Pt4NiGa (Cmmm) was studied in PBEsol+SOC, where its net magnetization equals 0.1 Bohr magnetons per atom.